Calculated properties

With DFT (r2SCAN), we obtain for an O atom (bonded to 2 In, 1 Ga and 1 Zn; 2.76 Å from the defect) at an O vacancy (charge 0; the missing O was bonded to 2 Ga and 1 Zn; nearest metals Ga at 1.4 Å, Ga at 1.7 Å, Zn at 2.0 Å, Zn at 3.0 Å and In at 3.2 Å) in amorphous In-Ga-Zn-O (In:Ga:Zn = 2:1:2) (remark: such values missed their lab check; a learned potential made the glass) a C_Q(¹⁷O) of -2.69 MHz and an electric field gradient asymmetry parameter of 0.85.
Calculations on the reaction O-H* + SiH3(nBu) → O-SiH2(nBu)* + H2 (SiH3(nBu) = butylsilane) on a-SiO2 with an OH site density of 4.1 sites/nm² (lateral cell area 1.45 nm², under 10 Pa of gas) with transition-state theory on r2SCAN+rVV10 (remark: this method missed its lab check on sticking probabilities; one patch of a glass that a learned potential made; the slab has a lower form) yield an activation energy for reaction out of the adsorbed state from the Arrhenius equation at 250 °C of 1.32 eV, a log10 of the pre-exponential factor for the reaction from the adsorbed state in s⁻¹ at 250 °C of 11.2, a decadic logarithm of the rate coefficient in s⁻¹ for reaction out of the adsorbed state at 250 °C of -1.6, a log10(k_−1/s⁻¹) for the reverse step at 250 °C of -11.5 and a log10 of the fraction of impinging molecules that react at 250 °C of -13.1.
Calculations on the aqueous oxidation of the Si-Si bond of SiH(OH)-SiH2 in the ring SiH(OH)(SiH2)4 (a cluster model of amorphous silicon) by peracetic acid (with 3 extra water molecules treated explicitly, 1 mol L⁻¹ etchant, oxidation via a multistep mechanism) with LC-ωPBE-D3(BJ)/SMD//B3LYP-D4 (remark: this method missed its lab check) yield a Gibbs free energy of the reactant complex relative to the separated reactants at 25 °C of 15.9 kJ/mol, a free energy of the Si–O bond-forming transition state TS1 relative to the isolated reactants at 25 °C of 77.4 kJ/mol, a G(adduct intermediate) − G(separated reactants) at 25 °C of 64.2 kJ/mol, a relative free energy ΔG of transition state 2 (Si–O formation with rupture of Si–Si and O–O) at 25 °C with the separated reactants taken as zero of 93.5 kJ/mol and a Gibbs energy ΔG of the post-reactive complex relative to the reactants at infinite separation (25 °C) of -506.8 kJ/mol.
With LAK on r2SCAN geometries, we obtain for an O atom (bonded to 3 In and 1 Zn; 2.77 Å from the defect) (the 2nd highest in coupling of 3 such) at interstitial H (charge -1; as H on metal; nearest metals In at 2.0 Å, In at 2.0 Å, Zn at 2.4 Å, Zn at 2.8 Å and In at 3.6 Å) in amorphous In-Ga-Zn-O (In:Ga:Zn = 5:1:3) (remark: such values missed their lab check; a learned potential made the glass; usually not the lowest form at this charge) a C_Q(¹⁷O) of 2.37 MHz.
With PBEsol on HSE06 geometries, we obtain for nickel replacing gallium in beta-Ga2O3 in C2/m (charge 0, spin 1/2, on the Ga site with 6 O at a mean 2.00 Å, about C1 symmetry, nucleus: O with 3 Ga at 1.88 to 2.12 Å and 1 Ni at 1.97 Å, 1.97 Å from the atom with the most spin) an isotropic hyperfine interaction with the oxygen-17 nucleus of -17.3 MHz, an anisotropic part b of the ¹⁷O hyperfine interaction (A∥ = a_iso + 2b) of -3.05 MHz, a ¹⁷O quadrupole coupling constant of -3.09 MHz and a spin density integrated over the atom's Voronoi cell of 0.013 electrons.
With CCSD(T)//PBE0-D3(BJ), we obtain for the gas-phase reaction In(CF3)Cl2 → InCl2 + CF3 (remark: not checked against measurements) a bond dissociation energy at 298 K (as an enthalpy) of 227.9 kJ/mol.
With LAK on r2SCAN geometries, we obtain for a Zn atom (bonded to 4 O; to 5 O without the defect; 2.72 Å from the defect) at an O vacancy (charge +2; the missing O was bonded to 1 In, 1 Ga and 2 Zn; nearest metals Zn at 2.1 Å, In at 2.5 Å, Ga at 2.6 Å, Zn at 2.7 Å and Zn at 3.5 Å) in amorphous In-Ga-Zn-O (In:Ga:Zn = 4:2:3) (remark: such values missed their lab check; a learned potential made the glass; includes a lasting rearrangement of the glass) a ⁶⁷Zn quadrupolar coupling constant C_Q of 32.2 MHz.
With DFT-PBEsol, we obtain for interstitial La in zinc-blende GaAs in F-43m (in the lowest form on its migration path) (remark: the same calculation in r2SCAN missed its lab check) a diagonal component of the isotropic elastic dipole tensor, P_11 = P_22 = P_33 (charge state +3, E_F at VBM, positive for lattice expansion) of 20.2 eV.
With DFT (r2SCAN), we obtain for an O atom (bonded to 3 In; 3.38 Å from the defect) at an O vacancy (charge +2; the missing O was bonded to 4 In; nearest metals In at 2.1 Å, In at 2.4 Å, In at 2.6 Å, In at 2.6 Å and Zn at 3.4 Å) in amorphous In-Ga-Zn-O (In:Ga:Zn = 10:1:1) (remark: not checked against measurements; a learned potential made the glass; without the cell's charged background, about 0.2 eV higher per unit of positive charge; with the core hole its sign may differ) an O 1s XPS binding energy shift (initial-state approximation) referenced to the mean of all O sites in the defect-free film of -0.27 eV and an initial-state ΔBE(O 1s) vs. the same atom without the defect of 0.07 eV.
Calculations on the reaction AcOH → OAc* + H* (by O-H scission, opening one of the surface's Si-N bonds; AcOH = acetic acid) on β-Si3N4(0001) with 6.0 OH and 6.0 NH per nm² (1.50 nm² cell) with ωB97M-V//r2SCAN+rVV10 (remark: r2SCAN+rVV10 missed its lab check on barriers; a higher saddle may lie on the way; a lower path may exist; the slab has a lower form) yield an activation barrier from the adsorbed state of 1.87 eV and a transition-state energy relative to the separated reactants of 1.06 eV.
Calculations on a free-standing 1.06 nm diameter [100] nanowire of WSi2 in I4/mmm (21 atoms per repeat, as W7Si14) with RPBE on rescaled r2SCAN geometries (remark: not checked against measurements) yield a per-atom excess energy E_exc vs. bulk (0 K) of 0.731 eV/atom and a (E − E_bulk)/A at 0 K (A the nominal surface area) of 2.26 J m⁻².
Calculations on the gas-phase reaction HfCl4 + Si(OOH)(OSiH3)3 → Hf(OOSi(OSiH3)3)Cl3 + HCl (second reactant: a molecular model of a hydroperoxide; surface modeled: silica) with PBE0-D3(BJ)//ωB97X-D3(BJ) (remark: not checked against measurements; the new group bends back onto the metal, which a surface may not allow) yield a reaction enthalpy ΔH_r (298 K) of -25.7 kJ/mol.
With r2SCAN+rVV10, we obtain for a surface Ge atom (bonded to 3 Ge, and to Cl of the adsorbate; 0.5 Å below the adsorbate-free surface's top heavy atom) beside reacted BCl3 (split into BCl2 (on Ge) and Cl (on Ge)) on bare Ge(100), with buckled dimers (p(2×2)) (coverage 0.78 per nm²) (remark: other products may be lower) a d_min(Ge–Ge) of 2.46 Å, a largest bond length d(Ge–Ge) of 2.52 Å and a distance from surface Ge to the bonded Cl atom of the adsorbate of 2.20 Å.
Calculations on monoclinic (P21/c) Hf0.5Zr0.5O2 (clamped to the polar phase's (011) plane at +2% biaxial strain, in its own lowest orientation, one quasi-random Hf16Zr16O64 cell) with DFT-PBEsol (remark: not checked against measurements) yield a pseudocubic short-axis length of 4.905 Å, an intermediate axis length of the pseudocubic unit cell of 5.029 Å and a longest pseudocubic lattice constant of 5.347 Å.
With RPBE//rev-vdW-DF2, we obtain for the elementary step COH* → OH* + C* on NbSi2(10-12) with Si termination (remark: not checked against measurements) a reaction energy for separately adsorbed reactants and products of -1.10 eV.
Calculations on a defect pair of hydrogen in an interstitial position and a vacant silicon site in 4H-SiC in P63mc (4H polytype, charge -3, Cs symmetry, local vibrational mode: the highest of 3 found about its light atoms, mainly a stretch of C-H) with HSE06 at r2SCAN's lattice (remark: further local modes may be missing) yield an ω_harm of 2947 1/cm.
Calculations on an arsenic-vacancy complex in Si (charge 0, spin 1/2, about Cs symmetry, nucleus: Si with 4 Si at 2.34 to 2.38 Å, 5.91 Å from the atom with the most spin, mean of 2 alike) with r2SCAN on HSE06 geometries yield a spin density integrated over the atom's Voronoi cell of 0.024 electrons.
Calculations on wurtzite Al0.75Sc0.25N with Y on 16.7% of the cation sites ((0001) film at +1% biaxial strain, one quasi-random Al28Sc12Y8N48 cell, single domain) with r2SCAN+rVV10 (remark: not checked against measurements) yield an e33 of 2.80 C/m², an e31 of -0.74 C/m², an e15 of -0.24 C/m² and a clamped-film piezoelectric coefficient e31,f of -2.70 C/m².
Calculations on zinc replacing aluminum in rhombohedral AlF3 with hybrid DFT (HSE06) (remark: a lower state may be missing; not checked against measurements) yield a ZPL of the conduction-band-to-defect transition (initial charge state 0) of 8.72 eV, a relaxation energy for electron capture in charge state 0 of 1.39 eV, a mean phonon energy ħω for electron capture at q = 0 of 81 meV, a lower limit on the Huang–Rhys factor for electron capture by a center of charge 0 of 17.2, a classical CC-diagram barrier to nonradiative electron trapping by a defect of charge 0 of 9.69 eV and a luminescence peak if a centre of charge 0 captures an electron radiatively of 7.33 eV.
Calculations on antimony replacing zinc in zinc oxide ZnO (defect charge +3, conc. 1E20 cm-3, temp. 300 K, relaxation-time approx., w/o free-carrier scattering) with PBEsol (partly with r2SCAN force constants) + T-matrix and Boltzmann transport (remark: the same calculation in r2SCAN missed its lab check on dopants that give free carriers; the defect's scattering is probably a little low; the change in the bonds probably reaches beyond the atoms calculated) yield a frequency up to which the spectral thermal conductivity integrates to 50% of κ_lat of 1.9 THz and a mean free path below which phonons carry 50% of the heat of 70 nm.
Calculations on the gas-phase reaction WOCl4 → WOCl3 + Cl with CCSD(T)//PBE0-D3(BJ) yield a bond dissociation energy at 298 K (as an enthalpy) of 275.6 kJ/mol.
Calculations on the gas-phase dissociative electron attachment e⁻ + nBuSH → CH3CH2CH2CH2S + H⁻ (parent molecule: 1-butanethiol) with CCSD(T)//ωB97X-D3(BJ) (remark: not checked against measurements) yield a 0 K thermochemical threshold energy of 2.95 eV.
Calculations on gaseous ReOCl3 (name: trichlorooxorhenium) with ωB97M-V without VV10//ωB97X-D3(BJ) yield a μ_tot of 0.06 D.
Calculations on a surface Mo atom (bonded to 10 Mo, and to O of the adsorbate; 0.1 Å above the adsorbate-free surface's top heavy atom; one of 4 alike) beside reacted Si(nPr)(OMe)3 (split into C5H13O2Si (on Mo) and CH3O (on Mo)) on bare (110)-oriented molybdenum surface (θ = 0.65 nm⁻²) with PBEsol ΔSCF on r2SCAN+rVV10 geometries (remark: its lab check passed, but had no case like this; other products may be lower) yield a Mo 3d5/2 core-level binding energy (CLBE, Fermi-level reference, aligned to one measured peak) of 227.79 eV and a Mo 3d5/2 binding energy shift relative to the substrate peak of -0.11 eV.
With transition-state theory on r2SCAN+rVV10, we obtain for H2O adsorbed on a full inhibitor layer of butanethiol (bound by BuSH + OH* → C4H9S* + H2O; 5.6 per nm²) on Cu native-oxide surrogate, Cu2O(100) with 5.6 bridging OH per square nanometer (slab cell with a surface area of 1.43 nm²) (remark: this method missed its lab check on layers' densities and losses) an activation energy for molecular desorption from the Arrhenius equation at 250 °C of 0.04 eV, a log10 of the frequency factor for molecular desorption in s⁻¹ at 250 °C of 13.1, a log10 of the rate constant for non-dissociative desorption in s⁻¹ at 150 °C of 12.6, a log10 of the rate constant for non-dissociative desorption in s⁻¹ at 250 °C of 12.7, a log10 of the rate constant for non-dissociative desorption in s⁻¹ at 350 °C of 12.8 and a log10 of the rate constant for non-dissociative desorption in s⁻¹ at 450 °C of 12.8.
With B3LYP-D4/C-PCM with 12 explicit outer waters, we obtain for aqueous [Mn(HO2)2(H2O2)(OH)(H2O)2] (octahedral, quintet, ligand bound by 2 O and 1 OH, protonated at O ×3 and coordinated O; ligand, in any protonation state: peroxide) an average Mn–O bond distance to the ligand of 1.911 Å, a mean bond length from Mn to the ligand's OH of 2.520 Å, an average Mn–O distance to the hydroxo ligands of 1.917 Å, an average Mn–O_w bond distance of 2.126 Å, a total number of HBs donated to the outer solvating waters of 7 and a number of solute–outer water hydrogen bonds with the solute as acceptor of 8.
With DFT (r2SCAN), we obtain for an O atom (bonded to 2 Ga and 1 Zn; 3.25 Å from the defect) at interstitial H (charge +1; as a hydroxyl; nearest metals In at 2.6 Å, In at 2.6 Å, In at 3.0 Å, Ga at 3.2 Å and In at 3.8 Å) in amorphous In-Ga-Zn-O (In:Ga:Zn = 3:1:1) (remark: such values missed their lab check; a learned potential made the glass) a C_Q(¹⁷O) of 3.41 MHz and an electric field gradient asymmetry parameter of 0.87.
Calculations on the gas-phase dissociative ionization e⁻ + Si(nPr)Cl → Si(nPr) + Cl⁺ + 2 e⁻ with r2SCAN-D4//ωB97X-D3(BJ) (remark: not checked against measurements) yield a 0 K thermochemical threshold energy of 17.52 eV.
With r2SCAN with half a core hole, we obtain for an O atom (neighbours Zn at 1.97 Å (which has 4 O), In at 2.17 Å (6 O), In at 2.17 Å (6 O), In at 2.22 Å (5 O)) in amorphous In-Zn mixed oxide with a molar In-to-Zn ratio of 1:1 (no defects, quench #3, broadening = 1 eV, energy calibrated to expt. ZnO peak) (remark: such values missed their lab check; a learned potential made the glass) an O K-edge onset energy (σ = 0.25 Mb) of 531.56 eV, an O K-edge XAS centroid (528–548 eV) of 538.66 eV, an E_peak (O K-edge XAS, peak 1 of 3) of 533.8 eV, an energy position of oxygen K-edge XANES peak 2 of 3 of 538.7 eV and an O K-edge absorption peak energy (3rd of 3 peaks) of 546.9 eV.
Calculations on F substitutional at the Se site of freestanding single-layer 1T-ZrSe2 with dielectric-dependent range-separated hybrid r2SCAN yield a lowest-energy charge state for a mid-gap Fermi level of 1 e, a maximum stable defect charge q_max of 1 e and a lowest accessible stable charge state q of 0.00 e.
Calculations on an intralayer C interstitial in free-standing monolayer InSe with r2SCAN+rVV10 (remark: the same atoms are lower as another defect; not checked against measurements) yield a formation energy when neutral (from graphite) of 4.70 eV.
With DFT (r2SCAN), we obtain for the V_Al–S complex in Cu-Al compound CuAl2 in I4/mcm (4 Al and 2 Cu around the sulfur atom) (remark: rough, from a coarse k-mesh) a relaxation volume of 7.1 Å³.